Task: estimate the HSE06+D3 result for solid hydrogen peroxide (HO) (#92).
Answer: calculated smallest valence-to-conduction band gap at the same k-point 7.305 eV

Q: What does DFT-HSE06 give for rhombohedral SrSiF (#166)?
A: The calculated smallest valence-to-conduction band gap at the same k-point is 1.778 eV.